Calculations on Zn6SnO8 (space group Fm-3m) with PBEsol+U yield a C44 of 80.35 GPa, a Hill-averaged Poisson ratio of 0.314, a v_L (polycrystal) of 5.998 km s⁻¹, a v_t (polycrystal) of 3.126 km s⁻¹ and a Θ_D (elastic) of 473.2 K. Calculations on Hf₂TiSiC₄ (space group No. 156) with PET-MAD-S 1.6 (machine-learned potential) yield a C44 of 55.41 GPa, a Hill-averaged Poisson ratio of 0.319, a v_L (polycrystal) of 5.845 km s⁻¹, a v_t (polycrystal) of 3.012 km s⁻¹ and a Θ_D (elastic) of 418.4 K. With PET-OMat-S (machine-learned potential), we obtain for Y₄RuCu₃ (space group No. 123) a C44 of 35.55 GPa, a Hill-averaged Poisson ratio of 0.304, a v_L (polycrystal) of 4.383 km s⁻¹, a v_t (polycrystal) of 2.324 km s⁻¹ and a Θ_D (elastic) of 281.9 K. With SevenNet-0 (machine-learned potential), we obtain for MgCu5 (space group P6/mmm) a C44 of 32.46 GPa, a Hill-averaged Poisson ratio of 0.353, a v_L (polycrystal) of 4.874 km s⁻¹, a v_t (polycrystal) of 2.325 km s⁻¹ and a Θ_D (elastic) of 322.8 K. With PBEsol, we obtain for NiIr₇ (space group No. 225) a C44 of 250.9 GPa, a maximum spin magnetic moment on a single atom of 0.923 Bohr magnetons, a Hill-averaged Poisson ratio of 0.260, a v_L (polycrystal) of 5.479 km s⁻¹, a v_t (polycrystal) of 3.123 km s⁻¹ and a Θ_D (elastic) of 431.5 K. Calculations on NbTiMo2 (space group F-43m) with HSE06 yield a C44 of 33.99 GPa, a Hill-averaged Poisson ratio of 0.390, a v_L (polycrystal) of 5.706 km s⁻¹, a v_t (polycrystal) of 2.426 km s⁻¹ and a Θ_D (elastic) of 324.0 K. With MACE-MPA-0 (machine-learned potential), we obtain for BaCa₂Mg (space group No. 123) a C44 of 13.36 GPa, a Hill-averaged Poisson ratio of 0.255, a v_L (polycrystal) of 3.543 km s⁻¹, a v_t (polycrystal) of 2.032 km s⁻¹ and a Θ_D (elastic) of 194.3 K. Calculations on HfPtZn (space group No. 189) with PET-OMat-S (machine-learned potential) yield a C44 of 69.26 GPa, a largest normal-mode wavenumber at the simulation cell's Brillouin-zone center of 202.9 cm-1, a Hill-averaged Poisson ratio of 0.336, a v_L (polycrystal) of 4.016 km s⁻¹, a v_t (polycrystal) of 1.995 km s⁻¹ and a Θ_D (elastic) of 257.7 K. Calculations on ordered HgSe₀.₁₂₅Te₀.₈₇₅ (space group No. 111) with Stillinger-Weber (force field) yield a C44 of 18.03 GPa, a Hill-averaged Poisson ratio of 0.346, a v_L (polycrystal) of 2.789 km s⁻¹, a v_t (polycrystal) of 1.351 km s⁻¹ and a Θ_D (elastic) of 141.0 K. Calculations on Ag₄Au₄Ge (space group No. 139) with MACE-MPA-0 (machine-learned potential) yield a C44 of 22.78 GPa, a Hill-averaged Poisson ratio of 0.412, a v_L (polycrystal) of 2.985 km s⁻¹, a v_t (polycrystal) of 1.153 km s⁻¹ and a Θ_D (elastic) of 148.5 K. Calculations on RbNiBiF₆ (space group No. 143) with CHGNet 0.3.0 (machine-learned potential) yield a C44 of 7.02 GPa, a Hill-averaged Poisson ratio of 0.244, a v_L (polycrystal) of 2.313 km s⁻¹, a v_t (polycrystal) of 1.346 km s⁻¹ and a Θ_D (elastic) of 166.5 K. With MACE-MPA-0 (machine-learned potential), we obtain for RhCuAl₃ (space group No. 107) a C44 of 1.98 GPa, a Hill-averaged Poisson ratio of 0.427, a v_L (polycrystal) of 4.801 km s⁻¹, a v_t (polycrystal) of 1.710 km s⁻¹ and a Θ_D (elastic) of 239.4 K. Calculations on ordered Mg₀.₅Hg₀.₅S (space group No. 122) with PET-MAD-S 1.6 (machine-learned potential) yield a C44 of 24.93 GPa, a Hill-averaged Poisson ratio of 0.366, a v_L (polycrystal) of 3.995 km s⁻¹, a v_t (polycrystal) of 1.839 km s⁻¹ and a Θ_D (elastic) of 212.9 K. Calculations on Ba₂SrTiSn₂O₉ (space group No. 164) with PBEsol yield a C44 of 100.8 GPa, a largest normal-mode wavenumber at the simulation cell's Brillouin-zone center of 769.0 cm-1, a Hill-averaged Poisson ratio of 0.245, a v_L (polycrystal) of 6.694 km s⁻¹, a v_t (polycrystal) of 3.891 km s⁻¹ and a Θ_D (elastic) of 542.9 K. With LDA, we obtain for MgNbNi₂ (space group No. 123) a C44 of 103.4 GPa, a Hill-averaged Poisson ratio of 0.308, a v_L (polycrystal) of 5.619 km s⁻¹, a v_t (polycrystal) of 2.960 km s⁻¹ and a Θ_D (elastic) of 417.3 K. Calculations on Cd4SnS5 (space group I4/mmm) with PET-MAD-S 1.6 (machine-learned potential) yield a C44 of 29.96 GPa, a Hill-averaged Poisson ratio of 0.301, a v_L (polycrystal) of 4.441 km s⁻¹, a v_t (polycrystal) of 2.370 km s⁻¹ and a Θ_D (elastic) of 286.0 K. With MACE-MPA-0 (machine-learned potential), we obtain for Zr₂Ti₂PbGa (space group No. 107) a C44 of 47.09 GPa, a Hill-averaged Poisson ratio of 0.312, a v_L (polycrystal) of 4.621 km s⁻¹, a v_t (polycrystal) of 2.414 km s⁻¹ and a Θ_D (elastic) of 293.6 K. Calculations on MgGa₂Te₄ (space group No. 166) with rVV10 yield a C44 of 10.23 GPa and a Hill-averaged Poisson ratio of 0.296. With PET-OMAD-S (machine-learned potential), we obtain for ZnInGaTe₄ (space group No. 82) a C44 of 24.51 GPa, a Hill-averaged Poisson ratio of 0.252, a v_L (polycrystal) of 3.092 km s⁻¹, a v_t (polycrystal) of 1.781 km s⁻¹ and a Θ_D (elastic) of 187.3 K. Calculations on ordered Sn₀.₂Ge₀.₂Si₀.₆ (space group No. 160) with PET-OMat-S (machine-learned potential) yield a C44 of 38.53 GPa, a Hill-averaged Poisson ratio of 0.232, an empirically estimated Vickers hardness of 6.405 GPa, a v_L (polycrystal) of 5.637 km s⁻¹, a v_t (polycrystal) of 3.328 km s⁻¹ and a Θ_D (elastic) of 381.1 K. With PET-OMat-S (machine-learned potential), we obtain for Sc2HfPd (space group P4/mmm) a C44 of 46.75 GPa, a Hill-averaged Poisson ratio of 0.316, a v_L (polycrystal) of 4.113 km s⁻¹, a v_t (polycrystal) of 2.134 km s⁻¹ and a Θ_D (elastic) of 259.5 K. Calculations on ordered Zn₀.₅Hg₀.₅Se (space group No. 156) with Stillinger-Weber (force field) yield a C44 of 18.19 GPa, a Hill-averaged Poisson ratio of 0.328, a v_L (polycrystal) of 3.594 km s⁻¹, a v_t (polycrystal) of 1.817 km s⁻¹ and a Θ_D (elastic) of 206.6 K. With MACE-MPA-0 (machine-learned potential), we obtain for Cs₄RbCuO₂Se (space group No. 123) a C44 of 4.43 GPa, a Hill-averaged Poisson ratio of 0.327, a v_L (polycrystal) of 2.752 km s⁻¹, a v_t (polycrystal) of 1.395 km s⁻¹ and a Θ_D (elastic) of 140.9 K. With SevenNet-0 (machine-learned potential), we obtain for Co₂Al₂Ge (space group No. 164) a C44 of 49.31 GPa, a Hill-averaged Poisson ratio of 0.333, a v_L (polycrystal) of 5.690 km s⁻¹, a v_t (polycrystal) of 2.845 km s⁻¹ and a Θ_D (elastic) of 399.6 K.